{"compound": "Ir self-diffusion along the coincidence interface of Ir(111) with β-Si3N4(0001)", "system": "domain-matched at 25:3 surface unit cells, 30° twist, Si₃N₄ carrying strains of 3.2% and 3.2%", "method": "r2SCAN", "remark": "this method missed its lab check; an idealized interface", "formation energy of the Ir vacancy [eV]": 0.29, "formation energy of the Ir self-interstitial [eV]": 0.81}